DFT results

compound; symmetry; case; method; remark; result
CdSbS2Br; C2/m; +3% uniaxial strain parallel to [100]; GGA-PBEsol; -; "energy difference ΔE with respect to the unstrained lattice 2.542 meV/atom; uniaxial stress (+ tensile, − compressive) 1.136 GPa"
2H-WSe2; -; +2% uniaxial strain parallel to [11-20]; LDA; -; "energy difference ΔE with respect to the unstrained lattice 4.715 meV/atom; uniaxial stress (+ tensile, − compressive) 3.768 GPa"
BaSrHf2O6; P4/mmm; [110]–[001] shear strain: +1.5%; SevenNet-l3i5 (machine-learned potential); -; "energy difference ΔE with respect to the unstrained lattice 0.839 meV/atom; shear stress component 1.235 GPa"
ZrMo2O8; -; free-standing 2D crystal, uniaxially strained in-plane by +3.2%, normal to a shortest lattice vector; GGA-PBEsol; -; "energy difference ΔE with respect to the unstrained lattice 4.207 meV/atom; uniaxial membrane stress (negative in compression) 1.785 N/m"
Ga2PAs; Cm; -1.5% uniaxial strain along [100]; CHGNet 0.3.0+D3(BJ) (machine-learned potential); -; "energy difference ΔE with respect to the unstrained lattice 0.615 meV/atom; uniaxial stress (+ tensile, − compressive) -0.669 GPa"
Nb2WTiO8; Pm; +0.8% biaxial strain parallel to (001); GGA-PBE; doubtful; energy difference ΔE with respect to the unstrained lattice 1.125 meV/atom
Na3AlCSe; Ima2; -2% biaxial strain in the (001) plane; GGA-PBEsol; -; "energy difference ΔE with respect to the unstrained lattice 3.524 meV/atom; half-trace of the in-plane stress tensor (compression negative) -1.351 GPa"
Ga5AlP5As; Cm; +1% biaxial strain in the (001) plane, other dimensions held; GFN1-xTB (tight binding); -; "energy difference ΔE with respect to the unstrained lattice 2.087 meV/atom; half-trace of the in-plane stress tensor (compression negative) 1.387 GPa"
Cd3Hg3SeTe5; Cm; +2% uniaxial strain parallel to [100]; Stillinger-Weber (force field); -; "energy difference ΔE with respect to the unstrained lattice 1.968 meV/atom; uniaxial stress (+ tensile, − compressive) 0.966 GPa"
MgZnCl4; P-4m2; under uniaxial strain of +2% in the [110] direction, other dimensions fixed; PET-MAD-S 1.6+D3(BJ) (machine-learned potential); -; "energy difference ΔE with respect to the unstrained lattice 1.016 meV/atom; uniaxial stress (+ tensile, − compressive) 0.658 GPa"
W3Mo2Si10; Fmmm; [100]–[001] shear strain: +1.2%; CHGNet 0.3.0 (machine-learned potential); -; "energy difference ΔE with respect to the unstrained lattice 0.057 meV/atom; shear stress component 0.105 GPa"
Y2Sc4InN7; Cm; under uniaxial strain of -2.25% in the [100] direction, other dimensions fixed; PET-OMAD-S (machine-learned potential); -; "energy difference ΔE with respect to the unstrained lattice 6.865 meV/atom; uniaxial stress (+ tensile, − compressive) -8.335 GPa"
CdHgS2; P3m1; ε_biax = +2.4% in the (10-10) plane, all other strains zero; LDA; -; "energy difference ΔE with respect to the unstrained lattice 12.23 meV/atom; half-trace of the in-plane stress tensor (compression negative) 3.155 GPa"
L12-ordered CuPt3; -; [110]–[001] shear strain: +1.2%; SevenNet-l3i5 (machine-learned potential); -; "energy difference ΔE with respect to the unstrained lattice 0.600 meV/atom; shear stress component 1.081 GPa"
TaNbP2; Imm2; +0.5% biaxial strain parallel to (001); r²SCAN; -; "energy difference ΔE with respect to the unstrained lattice 0.979 meV/atom; half-trace of the in-plane stress tensor (compression negative) 2.079 GPa"
AlBNAs; P-6m2; under uniaxial strain of +2% in the [11-20] direction, other dimensions fixed; PBE+D3(BJ); -; "energy difference ΔE with respect to the unstrained lattice 7.133 meV/atom; uniaxial stress (+ tensile, − compressive) 7.840 GPa"